Computed values

According to B3LYP-D4/C-PCM, the second transition state in the aqueous cleavage of the Si-C bond of Si(OH)2F-CH3 (a cluster model of a low-k organosilicate) by F⁻ (3 further explicit waters, etchant at 1 mol/L, associative path; at this point: Si-C breaks and 2 H transfers) has a silicon–carbon separation along the bond to the leaving group of 2.576 angstrom and an absolute value of the imaginary frequency of 904 cm^-1. According to ωB97M-V/SMD//B3LYP-D4, the aqueous cleavage of the Ge-S bond of Ge(OH)3-SGeH3 (a cluster model of sulfur-passivated germanium) by H2O2 (keeping its O-O bond) (3 further explicit waters, etchant at 1 mol/L, associative path) (remark: this method missed its lab check) has a free energy of activation ΔG$_{act}$ (25 °C, max. rise from reactants or any prior minimum) of 105.2 kJ/mol, a lg(k/s⁻¹) per bond from Eyring theory at 25 °C and c(etchant) = 1 mol/L of -5.6 and a log10 of the dilute-limit bimolecular TST rate constant per bond in M⁻¹ s⁻¹ at 25 °C of -5.6. According to DFT-LDA, w-GaN:B with B at 16.7% of cation sites ((0001)-oriented film at +2% epitaxial strain, biaxial, one Ga$_{40}$B$_{8}$N$_{48}$ special quasirandom structure, uniform switching through the hexagonal layered (h-BN-type) phase) (remark: not checked against measurements) has a barrier height for polarization switching of 393.3 meV per formula unit and a total energy change on polarization reversal with the dopant configuration frozen of 1.6 meV per formula unit. According to transition-state theory on optB88-vdW//r2SCAN+rVV10, the reaction [C4H12NSi]* + Mo(MeCp)(CO)2(NO) → [C4H12NSi]Mo(MeCp)(CO)(NO)* + CO (Mo(MeCp)(CO)2(NO) = dicarbonyl(methylcyclopentadienyl)(nitrosyl)molybdenum) at a full inhibitor layer of bis(dimethylamino)dimethylsilane (bound by SiMe2(NMe2)2 + H* → SiC4H12N* + C2H7N; 1.8 per nm²) on a-Al$_{2}$O$_{3}$ with an OH site density of 7.2 sites/nm² (1.11 nm² supercell, gas pressure 10 Pa) (remark: not checked against measurements; an unconfirmed saddle; one patch of a glass that a learned potential made; the slab has a lower form; with estimated vibrations) has an Arrhenius parameter E$_{a}$ for the rate constant from the adsorbed state at 250 °C of 1.95 eV, a base-10 logarithm of the unimolecular rate constant from the adsorbed state in s⁻¹ at 250 °C of -7.5, a log10 of the reverse rate constant in s⁻¹ at 250 °C of 5.9 and a log10 of the probability of reaction per gas-surface collision at 250 °C of -18.4. According to ωB97M-V//ωB97X-D3(BJ), C$_{2}$F$_{5}$COF → CF$_{2}$CF$_{2}$CFO + F (gas phase) (parent molecule: pentafluoropropionyl fluoride) (remark: not checked against measurements) has a D_0 of 5.33 eV. At the r2SCAN + a Boltzmann size-effect model level, Li2PdGa (space group F-43m) ((001) top surface, current along [110], single crystal with fully diffuse surfaces) (remark: not checked against measurements; its bulk resistivity comes from a calculation that missed its lab check) shows a thin-film resistivity at 295 K and 5 nm thickness of 18.1 uOhm cm, a thin-film resistivity at 295 K and 10 nm thickness of 13.4 uOhm cm and a thin-film resistivity at 295 K and 20 nm thickness of 10.9 uOhm cm. At the ωB97M-V//ωB97X-D3(BJ) level, the gas-phase dissociative electron attachment e⁻ + TMCTS → C3H13O4Si4 (SMILES C[SiH]1O[SiH]O[SiH](C)O[SiH](C)O1) + CH3⁻ (parent molecule: 2,4,6,8-tetramethylcyclotetrasiloxane) (remark: not checked against measurements) shows a thermodynamic energy threshold E$_{thr}$ at 0 K of 4.08 eV. According to ωB97M-V//PBE0-D3(BJ), the gas-phase reaction InMe2(NEt2) → InHMe2 + EtN=CHMe (remark: not checked against measurements) has a ΔH‡ (298 K), one step of 121.9 kJ/mol, a ΔG‡ (298 K, 1 bar), one step of 126 kJ/mol, a ΔG‡ (500 K, 1 bar), one step of 127 kJ/mol and a ΔG‡ (700 K, 1 bar), one step of 126 kJ/mol. At the rev-vdW-DF2 level, an ordered monolayer of the aminosilane C15H35NSi (O-H* + R-SiMe2(NMe2) → O-SiMe2R* + HNMe2, R = undecyl) on α-quartz SiO2(0001) with 9.7 geminal silanols per nm² (remark: this kind of calculation missed its lab check) shows a grafting density giving the lowest per-molecule energy (of 1.95, 2.44 and 3.25) of 1.95 molecules/nm². At the ωB97M-V//r2SCAN+rVV10 level, H$_{2}$O$_{2}$/AlN(0001) with NH$_{2}$ and NH$_{3}$ on the top-layer Al atoms in a 3:1 ratio (molecular adsorbate, areal density 1.00 nm⁻²) (remark: not checked against measurements; the slab has an unscreened polarization field) shows an adsorption energy (negative if bound) of -0.47 eV. At the ωB97M-V//ωB97X-D3(BJ) level, the gas-phase dissociative electron attachment e⁻ + MoOCl(NMe2) → MoOCl + NMe2⁻ (remark: not checked against measurements; a ground state's spin is unsure) shows a thermodynamic energy threshold E$_{thr}$ at 0 K of 2.84 eV. At the harmonic transition-state theory on RPBE//rev-vdW-DF2 level, cleavage of fluorine from surface-bound Al(C$_{2}$H$_{5}$)F, with Al(C$_{2}$H$_{5}$) and F both staying adsorbed, on Al$_{3}$Ti(110) terminated by aluminum shows a 200 °C forward rate constant, log10(k/s⁻¹) of 7.9, a 300 °C forward rate constant, log10(k/s⁻¹) of 8.8, a 400 °C forward rate constant, log10(k/s⁻¹) of 9.5 and a log10 of the site-normalized backward rate constant in s⁻¹ at unit coverages, 300 °C of 11.5. According to LAK on r2SCAN geometries, a Ga atom (bonded to 4 O; 2.50 Å from the defect) at an O vacancy holding one H (charge -1; as H on metal; the missing O was bonded to 1 In, 1 Ga and 1 Zn; nearest metals Zn at 2.0 Å, In at 2.1 Å, Ga at 2.2 Å, Ga at 2.6 Å and Ga at 2.9 Å) in amorphous InGaZnO4 (remark: such values missed their lab check; a learned potential made the glass; it may ionize in a larger cell; metals trap two of the electrons, and in HSE06 such forms are almost never as stable as charge +1) has a ⁷¹Ga NMR quadrupolar coupling parameter C_Q of -17.2 MHz. According to PBEsol + Boltzmann transport with a constant mean free path, Hf$_{2}$CuGe$_{4}$ (space group Cmcm, No. 63) (DFT-r2SCAN optimised structure, c$_{0}$ < a$_{0}$ < b$_{0}$) (remark: the same calculation in r2SCAN missed its lab check; a component's sign depends on the scattering that is assumed; so anisotropic that a polycrystal's value can lie far from the mean) has an ordinary R$_{H}$ (B ∥ a, B → 0, 295 K) of 11.8 ×10⁻¹⁰ m³/C, an ordinary R$_{H}$ (B ∥ b, B → 0, 295 K) of 2.39 ×10⁻¹⁰ m³/C, a 295 K low-field ordinary Hall coefficient (B along c, electrons negative, holes positive) of 10.6 ×10⁻¹⁰ m³/C and a 295 K ordinary Hall coeff. (low field, avg. over directions, − for electrons, + for holes) of 8.28 ×10⁻¹⁰ m³/C. At the B2GP-PLYP-D3(BJ)//ωB97X-D3(BJ) level, the gas-phase ion-pair formation e⁻ + TiF4(NMe3) → TiF3(NMe3)⁺ + F⁻ + e⁻ (remark: not checked against measurements) shows a thermodynamic energy threshold E$_{thr}$ at 0 K of 8.65 eV. According to RPBE on rescaled r2SCAN geometries, a freestanding (111) thin film (t = 0.61 nm) of CoSi$_{2}$ (space group Fm$\bar{3}$m, No. 225) (6 atomic layers, Si termination top and bottom, bulk-truncated d$_{12}$(Si–Co) = 0.77 Å, ordered H adatoms (8.2 nm⁻²) on the top face only) (remark: this method missed its lab check on elements' work functions) has a work function Φ averaged over both faces of 4.59 eV. At the optB88-vdW//r2SCAN+rVV10 level, bis(tert-butylimido)bis(dimethylamido)molybdenum adsorbed on a full inhibitor layer of butanethiol (bound by BuSH → C4H9* + S* + ½ H2; 2.7 per nm²), less one molecule per cell, on bare W(110) (1.48 nm² cell) (remark: not checked against measurements) shows a molecular adsorption energy, E(surface + molecule) − E(surface) − E(molecule) of -1.29 eV. According to HSE, $\mathrm{Hf_{i}}$ in Si (charge +1, spin 3/2, about Td symmetry, nucleus: Si with 4 Si at 2.36 Å, 8.06 Å from the atom with the most spin, mean of 24 alike) has a spin density integrated over the atom's Voronoi cell of 0.005 electrons, a net s-electron spin within the atom's projector augmented-wave sphere of 0.001 electrons and an integrated p spin density inside the atomic PAW sphere of 0.001 electrons. At the HSE06 (partly with r2SCAN force constants) + T-matrix and Boltzmann transport level, Ir on C's site in 4H-SiC (space group P63mc) (4H polytype, quasi-cubic (k) C site, charge +1, no free-carrier scattering, 1e20 defects/cm³) (remark: the same calculation in r2SCAN missed its lab check on dopants that give free carriers; the defect's scattering is probably a little low; from a small supercell, whose images affect the defect strongly) shows a lattice thermal conductivity perpendicular to the c axis at 300 K of 145 W/mK and a lattice thermal conductivity along the c axis at 300 K of 124 W/mK. According to ωB97M-V//ωB97X-D3(BJ), the gas-phase ion-pair formation e⁻ + CH3CF3 → CH3CF2⁺ + F⁻ + e⁻ (parent molecule: 1,1,1-trifluoroethane) (remark: not checked against measurements) has a thermodynamic energy threshold E$_{thr}$ at 0 K of 9.75 eV. According to PBE0-D3(BJ)//ωB97X-D3(BJ), dissociative ionization of gas-phase SnH$_{3}$Br by electron impact to give SnH$_{3}$⁺ + Br + 2e⁻ (remark: not checked against measurements) has a thermodynamic energy threshold E$_{thr}$ at 0 K of 11.02 eV. At the r2SCAN ΔSCF on HSE06 geometries level, an O atom (bonded to 4 Hf at 2.10 to 2.45 Å; 2.4 Å from the defect's centre; 2.5 Å into the monoclinic HfO2 from the interface) at an O vacancy (charge +1; spin moment 1 μB; 1.5 Å into the monoclinic HfO2 from the interface) in a stack of m-HfO$_{2}$(001) on a-SiO$_{2}$ (remark: atoms' shifts narrowly missed their lab check; one small model of the interface; the mean of any spin-split line) shows an E$_{B}$(O 1s, with defect) − E$_{B}$(O 1s, same atom without defect) of 0.51 eV. According to r2SCAN+rVV10, a threefold-coordinated N with a dangling bond (bonded to three Ga) near SiO2/GaN interfaces on polar GaN faces (1.0 Å into the GaN from interface 2, the N face, (000-1), of GaN against SiO2, total charge 0, reaction: among the atoms of N-H + H′2, a step that breaks H-H and forms N-H and Si-H) (remark: one path at one site in one model; not checked against measurements) has a ΔE$_{IS}$ relative to a lone neutral passivated DB and H$_{2}$ gas of 1.26 eV and a FS energy vs. lone neutral passivated center and H$_{2}$(g) of 1.43 eV. According to r2SCAN+rVV10, the reaction Cl* + H* → HCl(g) (recombinative desorption) at neighbouring atoms of two dimers in one row (Ge-Cl and Ge-H) on strained Ge$_{0.875}$Sn$_{0.125}$(001)-(2×1):H, lattice-matched in plane to Ge (−1.9%), with the reaction site excluded from the H coverage (surface cell area 2.56 nm²) (remark: one random arrangement of the alloy; the saddle may be that of another motion) has a zero-point energy correction to the activation energy of -0.04 eV.